Calculated properties

According to transition-state theory on HSE06-D3(BJ)//r2SCAN+rVV10 with a CCSD(T) cluster correction, the etch step (*N)2(*NH)Sn(NH2) + HF(g) → (*N)2(*NH)SnF + NH3(g) (HF replacing NH2; Sn in place of the reacting Si atom) on β-Si₃N₄(0001) (NH₂: 6.0 nm⁻², NH: 6.0 nm⁻²) (1.50 nm² slab model) (remark: r2SCAN+rVV10 missed its lab check on barriers) has a log10 of the reaction rate per free site in s⁻¹ from the gas phase at 1 Torr and 600 °C of 4.0, a log base 10 of the per-second reaction rate constant of the adsorbed species at 25 °C of 6.0, a log base 10 of the per-second reaction rate constant of the adsorbed species at 250 °C of 8.8 and a log base 10 of the per-second reaction rate constant of the adsorbed species at 600 °C of 10.3.

According to transition-state theory on HSE06-D3(BJ)//r2SCAN+rVV10, the ligand transfer F* + SOCl2 → Cl* + SOFCl, which hands Cl to a top Al atom (originally bonded to 5 F) on five-coordinate site of α-AlF₃(01-12) (A = 1.92 nm² per surface cell) (remark: r2SCAN+rVV10 missed its lab check on barriers; a higher saddle may lie on the way; a lower path may exist; the barrier may be largely the molecule's release from another site) has a log10 of the reaction rate per free site (s⁻¹) from the gas at 1 Torr and 350 °C of -2.2, a log10 of the kinetic constant in s⁻¹ for the adsorbed molecule passing over the barrier at 150 °C of -7.5, a log10 of the kinetic constant in s⁻¹ for the adsorbed molecule passing over the barrier at 250 °C of -3.5 and a log10 of the kinetic constant in s⁻¹ for the adsorbed molecule passing over the barrier at 350 °C of -0.8.

According to transition-state theory on HSE06-D3(BJ)//r2SCAN+rVV10 with a CCSD(T) cluster correction, the reaction Ga(CH3)3(g) + H* → Ga(CH3)2* + CH4(g) (exchange with a surface group; the two bonds swap partners) at a surface Ge atom next to Si on H-passivated Si(001)-2×1 (lateral cell size 2.36 nm²) (remark: not checked against measurements) has a log10 of the reaction rate per free site (s⁻¹) from the gas phase at 1 Torr and 400 °C of -3.8, a log10 of the reaction rate per free site (s⁻¹) from the gas phase at 1 Torr and 600 °C of -2.6, a log10 of the reaction rate per free site (s⁻¹) from the gas phase at 1 Torr and 800 °C of -1.8, a log10 of the reaction rate per free site (s⁻¹) from the gas phase at 1 Torr and 1000 °C of -1.2, a base-10 log of the elementary-step rate constant, in s⁻¹, from the adsorbed initial state at 400 °C of 4.0 and a base-10 log of the elementary-step rate constant, in s⁻¹, from the adsorbed initial state at 600 °C of 5.9.

At the transition-state theory on rev-vdW-DF2//r2SCAN+rVV10 level, the etch step (*Ge)Ge(OH)3 + HF(g) → *GeH + GeF(OH)3(g) (HF breaking the last Ge-Ge back bond) on H-Ge(111) surface with each top Ge atom singly terminated (1.25 nm² slab model) (remark: r2SCAN+rVV10 missed its lab check on barriers) shows a log10 of the reaction rate per free site in s⁻¹ from the gas phase at 1 Torr and 25 °C of -19.1, a log10 of the reaction rate per free site in s⁻¹ from the gas phase at 1 Torr and 250 °C of -10.1, a log10 of the reaction rate per free site in s⁻¹ from the gas phase at 1 Torr and 600 °C of -5.3, a log base 10 of the per-second reaction rate constant of the adsorbed species at 25 °C of -17.5, a log base 10 of the per-second reaction rate constant of the adsorbed species at 250 °C of -4.7 and a log base 10 of the per-second reaction rate constant of the adsorbed species at 600 °C of 2.2.

At the transition-state theory on HSE06-D3(BJ)//r2SCAN+rVV10 level, the reaction O-Mn(C5H5)* + H2O → O-Mn(OH)* + CpH (co-reactant's ligand exchange; following O-H* + MnCp2 → O-Mn(C5H5)* + CpH; the grafted Mn is bonded to one O and one OH of the surface) on hydroxylated (101) surface of α-cristobalite SiO₂, 4.9 OH nm⁻², all single silanols (lateral cell area of 1.63 nm²) (remark: r2SCAN+rVV10 missed its lab check on barriers; a lower path may exist; the products lie above the transition state; the reference surface isn't in its lowest form; the reference surface relaxed to a lower form) shows a log10 of the reaction rate per free site in s⁻¹ from the gas at 1 Torr and 100 °C of 2.5, a log10 of the reaction rate per free site in s⁻¹ from the gas at 1 Torr and 200 °C of 2.3, a log10 of the reaction rate per free site in s⁻¹ from the gas at 1 Torr and 300 °C of 2.2, a log10 of the reaction rate per free site in s⁻¹ from the gas at 1 Torr and 400 °C of 2.2, a log10[k(100 °C)/s⁻¹], starting from the adsorbed state of 4.4 and a log10[k(200 °C)/s⁻¹], starting from the adsorbed state of 6.1.

At the transition-state theory on RPBE//r2SCAN+rVV10 level, the reaction GaCl(g) + H* → GaHCl* (insertion in a surface bond) at a surface N atom on H-covered InN(000-1) surface (H adatoms at 0.75 per surface atom, 1.30 nm² cell) (remark: not checked against measurements) shows a log10 of the reaction rate per free site in s⁻¹ from the gas at 1 Torr and 550 °C of -3.1, a log10 of the reaction rate per free site in s⁻¹ from the gas at 1 Torr and 700 °C of -2.2, a log10[k(400 °C)/s⁻¹], starting from the adsorbed state of 0.4, a log10[k(550 °C)/s⁻¹], starting from the adsorbed state of 2.7 and a log10[k(700 °C)/s⁻¹], starting from the adsorbed state of 4.3.

According to transition-state theory on r2SCAN+rVV10, the etch step CF4(g) → CF2 (on 1 Al) + 2 F (each on 1 Al) (CF4 breaking its C-F bond) on clean Al(111) (A = 1.10 nm² per surface cell) (remark: not checked against measurements) has a log10 of the reaction rate per free site (s⁻¹) from the gas at 1 Torr and 25 °C of -15.1, a log10 of the reaction rate per free site (s⁻¹) from the gas at 1 Torr and 250 °C of -7.0, a log10 of the reaction rate per free site (s⁻¹) from the gas at 1 Torr and 600 °C of -2.4, a log10 of the kinetic constant in s⁻¹ for the adsorbed molecule passing over the barrier at 25 °C of -7.4 and a log10 of the kinetic constant in s⁻¹ for the adsorbed molecule passing over the barrier at 250 °C of 1.4.

According to transition-state theory on RPBE//r2SCAN+rVV10, the reaction Zn(CH3)2(g) → ZnCH3* + CH3* (dissociative adsorption; ZnCH3 goes to the As atom and CH3 to the Ga atom) at two bonded surface atoms (bare Ga and bare As) on (111)A-oriented GaAs with a clean 2×2 surface (lateral cell area of 1.66 nm²) (remark: r2SCAN+rVV10 missed its lab check on barriers; a lower path may exist) has a log10 of the reaction rate per free site in s⁻¹ from the gas at 1 Torr and 400 °C of -3.5, a log10 of the reaction rate per free site in s⁻¹ from the gas at 1 Torr and 550 °C of -2.5 and a log10 of the reaction rate per free site in s⁻¹ from the gas at 1 Torr and 700 °C of -1.8.

According to transition-state theory on rev-vdW-DF2//r2SCAN+rVV10, the reaction Si3H8(g) → SiH(SiH3)2* + H* (dissociative adsorption; SiH(SiH3)2 goes to the Ge atom and H to the Sn atom) at the two atoms of one dimer (bare Ge and bare Sn) on otherwise H-passivated Ge(001)-2×1 surface (lateral cell area of 2.56 nm²) (remark: r2SCAN+rVV10 missed its lab check on barriers; a lower path may exist) has a log10 of the reaction rate per free site in s⁻¹ from the gas at 1 Torr and 300 °C of -1.5, a log10 of the reaction rate per free site in s⁻¹ from the gas at 1 Torr and 400 °C of -1.1, a log10 of the reaction rate per free site in s⁻¹ from the gas at 1 Torr and 500 °C of -0.8, a log10[k(300 °C)/s⁻¹], starting from the adsorbed state of 6.1, a log10[k(400 °C)/s⁻¹], starting from the adsorbed state of 7.2 and a log10[k(500 °C)/s⁻¹], starting from the adsorbed state of 7.9.

According to transition-state theory on RPBE//r2SCAN+rVV10, the ligand transfer F* + HBr → Br* + HF, which hands Br to a top Al atom (originally bonded to 4 F and 2 O) on non-crystalline AlOF (A = 1.39 nm² per surface cell) (remark: r2SCAN+rVV10 missed its lab check on barriers; a higher saddle may lie on the way; one site of one small amorphous model; the barrier may be largely the molecule's release from another site; the starting site has a lower form) has a log10 of the reaction rate per free site (s⁻¹) from the gas at 1 Torr and 150 °C of -8.7, a log10 of the reaction rate per free site (s⁻¹) from the gas at 1 Torr and 250 °C of -6.7 and a log10 of the reaction rate per free site (s⁻¹) from the gas at 1 Torr and 350 °C of -5.3.

At the transition-state theory on RPBE//r2SCAN+rVV10 level, the ligand transfer F* + Htfac → tfac* + HF (tfac = trifluoroacetylacetonate), which hands tfac to a top Hf atom (originally bonded to 5 F and 3 O) on fluorinated monoclinic HfO2(-111), with 18.3 F per nm² (1.31 nm² cell) (remark: r2SCAN+rVV10 missed its lab check on barriers; the barrier may be largely the molecule's release from another site; the starting site has a lower form; the surface is metastable, as it has a lower form) shows a log10 of the reaction rate per free site (s⁻¹) from the gas at 1 Torr and 150 °C of -29.4, a log10 of the reaction rate per free site (s⁻¹) from the gas at 1 Torr and 250 °C of -23.8 and a log10 of the reaction rate per free site (s⁻¹) from the gas at 1 Torr and 350 °C of -20.0.

According to transition-state theory on HSE06-D3(BJ)//r2SCAN+rVV10, the etch step CH3F(g) → CH3 (near the surface, with no covalent bond to it) + F (on 2 Mo) (CH3F breaking its C-F bond) on single-layer MoS₂ with 1 of every 16 top-layer S atoms removed (1.40 nm² slab model) (remark: not checked against measurements) has a log10 of the reaction rate per free site in s⁻¹ from the gas phase at 1 Torr and 25 °C of -14.0, a log10 of the reaction rate per free site in s⁻¹ from the gas phase at 1 Torr and 250 °C of -6.6, a log10 of the reaction rate per free site in s⁻¹ from the gas phase at 1 Torr and 600 °C of -2.3, a log base 10 of the per-second reaction rate constant of the adsorbed species at 25 °C of -8.5 and a log base 10 of the per-second reaction rate constant of the adsorbed species at 250 °C of 0.2.